According to r2SCAN+rVV10//rev-vdW-DF2, H adatom on Mo(110) already carrying 2.3 C6H6 species/nm² (1.75 nm² surface supercell) (remark: the same calculation in rev-vdW-DF2 missed its lab check on clean surfaces) has an energy of formation from H2(g) of -0.77 eV.
At the RPBE//rev-vdW-DF2 level, B atom adsorbed on the Al-terminated Al3Ta(110) surface (remark: the same calculation in rev-vdW-DF2 missed its lab check) shows a ΔEf [BH3(g)/H2(g) reference] of 0.75 eV.
According to HSE06 (relaxed in HSE06), a-InGaZnO (In:Ga:Zn = 3:1:1) with one O atom replaced by Cl (EF = EC, referenced to ½Cl2 and ½O2, O site with neighbors Zn (1.96 Å), Zn (2.06 Å), In (2.08 Å) and Zn (2.14 Å) in the pristine host) (remark: a learned potential made the glass; not checked against measurements; one site in one model; the ion has left its site, so it's more like an interstitial near a neutral vacancy) has a formation energy of the defect in the -1 charge state of 2.69 eV.
At the optB88-vdW//rev-vdW-DF2 level, CH3C(CH2)N adsorbed on Ni(111) (remark: the same calculation in rev-vdW-DF2 missed its lab check) shows an E_f [CH4(g)/NH3(g)/H2(g) reference] of 2.38 eV.
According to HSE06 hybrid DFT, V_O near the a-HfO2/a-InGaZn4O7 interface (z = 0.2 Å into a-HfO2 (z = 0 at interface 1), bonding neighbors: 2 Hf, 1 Zn, EF = 0 at the a-InGaZn4O7 VBM, O2 molecules as chemical potential reference) (remark: one site in one model; the defect moves or rebonds away from this site; a lower structure may be missing; not checked against measurements) has a formation energy, charge state +2 of -3.38 eV.
According to r2SCAN+rVV10//rev-vdW-DF2, Rh(111) with adsorbed CF2 (remark: the same calculation in rev-vdW-DF2 missed its lab check; the slab's lower magnetic state isn't used) has an E_f [HF(g)/CH4(g)/H2(g) reference] of 1.87 eV.
At the r2SCAN+rVV10//rev-vdW-DF2 level, P atom adsorbed on the Si-terminated CoSi2(111) surface (remark: the same calculation in rev-vdW-DF2 missed its lab check) shows a ΔEf [PH3(g)/H2(g) reference] of -0.60 eV.
According to HSE06 hybrid DFT, an N vacancy near the interface of SiO2 on Si3N4 (5.8 Å into the amorphous Si3N4 from interface 1, at a site bonded to 3 Si, Fermi level at the VBM of amorphous Si3N4, against N2 molecules) (remark: one site in one model; probably a metastable form; not checked against measurements) has a formation energy, charge state -1 of 5.41 eV.
According to DD-PBE0, a-InGaZnO (In:Ga:Zn = 2:1:2) with one O atom replaced by F (mean over sites, EF = E_CBM, vs. ½F2 and ½O2) (remark: a learned potential made the glass; not checked against measurements; some sites trap no further electrons) has a formation energy of the defect in the +1 charge state of -0.62 eV.
According to DD-PBE0, N_O in a-Ga2O3 (O site, d(Ga–O) = 1.86, 1.89, 1.96 Å in the defect-free cell, EF = E_CBM, chemical potentials from ½N2 and ½O2) (remark: a learned potential made the glass; not checked against measurements, and a related check on crystals missed; one site in one model) has a formation energy of the defect in the +1 charge state of 7.04 eV and a formation energy of the defect in the -1 charge state of 2.38 eV.
At the optB88-vdW//rev-vdW-DF2 level, CH adsorbed on the mixed aluminum/scandium-terminated (111) face of Al3Sc already covered with 13.8 nitrogen atoms per square nanometer (1.16 nm² surface supercell) (remark: the same calculation in rev-vdW-DF2 missed its lab check on clean surfaces; the surface itself rearranges; the layer rearranges into a higher form than its reference, and a lower one may exist; an adsorbed state may be short-lived; the layer has a lower arrangement that the search missed; the layer is metastable) shows a ΔEf [CH4(g)/H2(g) reference] of 0.71 eV and an adsorption energy relative to that on the clean surface (positive = destabilized) of -0.50 eV.
At the HISS level, a self-trapped hole center in the peroxide configuration (q = +2) in amorphous In-Ga-Zn oxide (1:1:4 cation ratio) (on atoms within a few Å of an O site at the top of the valence band, originally bonded to Zn at 1.93 Å, Zn at 1.98 Å, Zn at 2.00 Å, Zn at 2.04 Å, Fermi level at the conduction band minimum, against the perfect film) (remark: a learned potential made the glass; not checked against measurements, and a related check on crystals missed; one site in one model) shows a formation energy of the defect in the +2 charge state of 4.52 eV.
At the RPBE level, the Ir vacancy on fcc Ir(210) (in a larger cell of 180 sites, ideal cut) (remark: not checked against measurements; this ideal face wouldn't be stable in equilibrium) shows a formation energy relative to the bulk of -0.22 eV.
According to r2SCAN+rVV10//rev-vdW-DF2, adsorbed Ru(CH3C(CH)C(CH2)CH3)(CO)3 on the (10-11) surface of ruthenium (remark: the same calculation in rev-vdW-DF2 missed its lab check; some starts fell apart, so it may be short-lived) has a reaction energy to form it from solid ruthenium and gaseous CH4, H2O and H2 of 7.77 eV.
According to RPBE//rev-vdW-DF2, SiN(C(CH3)(NCH3))(CH3) adsorbed on the Ni termination of δ-Ni2Si(100) (unit cell with b < a < c) (remark: the same calculation in rev-vdW-DF2 missed its lab check; the surface itself rearranges) has a formation energy ΔEf with respect to gaseous CH4, NH3, SiH4 and H2 of 3.95 eV.
At the RPBE//rev-vdW-DF2 level, SiBrCH3 adsorbed on Si-terminated tetragonal MoSi2(112) (remark: the same calculation in rev-vdW-DF2 missed its lab check) shows a formation energy ΔEf with respect to gaseous CH4, SiH4, HBr and H2 of -0.55 eV.
According to r2SCAN meta-GGA, the O-site N dopant in a-InGaZnO4 (270 K/ps quench) (O site coordinated by one Ga (1.83 Å), one Zn (2.02 Å) and two In (2.14, 2.21 Å) in the pristine host, Fermi level at CBM, relative to ½N2 and ½O2) (remark: a learned potential made the glass; not checked against measurements, and a related check on crystals missed; one site in one model) has a formation energy of the defect in the +1 charge state of 6.14 eV and a formation energy of the defect in the -1 charge state of 4.10 eV.
At the optB88-vdW//rev-vdW-DF2 level, Co(CO)3 adsorbed on CoSi(100) exposing both Co and Si atoms (remark: the same calculation in rev-vdW-DF2 missed its lab check; some starts fell apart, so it may be short-lived) shows a reaction energy to form it from solid cobalt and gaseous CH4, H2O and H2 of 3.28 eV.
According to optB88-vdW//rev-vdW-DF2, C atom adsorbed on the Si-terminated Mo5Si3(110) surface (remark: the same calculation in rev-vdW-DF2 missed its lab check) has a ΔEf [CH4(g)/H2(g) reference] of 2.11 eV.
According to rev-vdW-DF2, RuH2(PF3)2 adsorbed on Ru/Si-terminated CsCl-type RuSi(110) (remark: this method missed its lab check) has a reaction energy to form it from solid ruthenium and gaseous HF, PH3 and H2 of -5.31 eV.
At the rev-vdW-DF2 level, CuO(iPr-amd) adsorbed on Cu(111) (iPr-amd: N,N'-diisopropylacetamidinate) (remark: this method missed its lab check) shows a formation energy (reference states: Cu(s), CH4(g), NH3(g), H2O(g), H2(g)) of 6.84 eV.
At the rev-vdW-DF2 level, Mo(NH)(CO)3/β-Mo2N(001) (mixed Mo/N termination) (remark: this method missed its lab check) shows a formation energy (reference states: Mo(s), CH4(g), H2O(g), NH3(g), H2(g)) of 2.98 eV.
At the HSE06 hybrid DFT level, oxygen vacancy near the Al2O3/GaN(0001) interface (1.1 Å into the amorphous Al2O3 from interface 1, the Ga face, (0001), of GaN against Al2O3, at a site bonded to 2 Al + 1 Ga, Fermi level at the VBM of GaN, against O2 molecules) (remark: one site in one model; not checked against measurements) shows a formation energy, charge state 0 of 5.74 eV.
According to HSE06 hybrid DFT, Cl on O's site in amorphous In-Zn oxide (In:Zn = 2:1) (at an O site originally bonded to Zn at 2.07 Å, Zn at 2.10 Å, In at 2.17 Å, In at 2.32 Å, Fermi level at the conduction band minimum, against ½Cl2 and ½O2) (remark: a learned potential made the glass; not checked against measurements; one site in one model) has a formation energy of the defect in the +1 charge state of 0.46 eV.
According to RPBE//rev-vdW-DF2, Ti(N(CH3)2)2Cl adsorbed on Si-terminated C54-TiSi2(111) (remark: the same calculation in rev-vdW-DF2 missed its lab check; some starts fell apart, so it may be short-lived) has a formation energy (reference states: Ti(s), CH4(g), NH3(g), HCl(g), H2(g)) of 2.18 eV.
At the DD-PBE0 level, interstitial F in amorphous In-Ga-Zn oxide (In:Ga:Zn = 3:2:1) (at a site where it rests at charge -1 as a fluoride ion, with F bonded to Zn at 2.00 Å, In at 2.26 Å, Zn at 2.40 Å, Fermi level at the conduction band minimum, against ½F2) (remark: a learned potential made the glass; not checked against measurements; one site in one model) shows a formation energy of the defect in the -1 charge state of -3.49 eV.
According to HISS, F at an interstitial site in amorphous Ga-Zn oxide (Ga:Zn = 1:2 at. ratio) (fluoride site in the -1 state, F bound to 3 Zn (2.04, 2.07, 2.23 Å), EF at the CB edge, vs. ½F2) (remark: a learned potential made the glass; not checked against measurements; one site in one model) has a formation energy of the defect in the -1 charge state of -4.20 eV.
According to HISS, Cl interstitial in amorphous In-Ga-Zn-O (In:Ga:Zn = 2:3:1) (at a site where it rests at charge -1 as a chloride ion, with Cl bonded to In at 2.45 Å, Ga at 2.68 Å, In at 2.89 Å, Fermi level at the conduction band minimum, against ½Cl2) (remark: a learned potential made the glass; not checked against measurements; one site in one model; includes a lasting rearrangement of the glass) has a formation energy of the defect in the -1 charge state of -0.60 eV.
According to HISS, N on O's site in amorphous In-Ga-Zn oxide (In:Ga:Zn = 2:1:3) (at an O site originally bonded to Ga at 1.87 Å, Zn at 1.97 Å, Zn at 2.02 Å, Zn at 2.20 Å, Fermi level at the conduction band minimum, against ½N2 and ½O2) (remark: a learned potential made the glass; not checked against measurements, and a related check on crystals missed; one site in one model) has a formation energy of the defect in the +1 charge state of 6.20 eV and a formation energy of the defect in the -1 charge state of 3.82 eV.
According to HSE06 hybrid DFT, a substitutional nitrogen impurity (N_O) in an amorphous oxide of In and Zn in the atomic ratio 1:2 (site: O, original coordination: 2 Zn (1.95, 1.98 Å) + 2 In (2.17, 2.28 Å), Fermi level: CBM, reference states: ½N2 and ½O2) (remark: a learned potential made the glass; not checked against measurements, and a related check on crystals missed; a single hole may be bound too weakly; one site in one model) has a formation energy of the defect in the 0 charge state of 4.77 eV.
At the HSE06 hybrid DFT level, interstitial molecular N2 in amorphous gallium zinc oxide (Ga:Zn = 2:1) (adjacent to a void, where the charge 0 state is an N2 molecule with no metal bound to either N, Fermi energy at the conduction band edge, relative to gaseous N2) (remark: a learned potential made the glass; not checked against measurements; without dispersion; one site in one model) shows a formation energy of the defect in the 0 charge state of 0.60 eV.
At the optB88-vdW//rev-vdW-DF2 level, atomic N adsorbed on Si-terminated NbSi2(10-12) (remark: the same calculation in rev-vdW-DF2 missed its lab check; the surface itself rearranges) shows a ΔEf [NH3(g)/H2(g) reference] of -0.53 eV.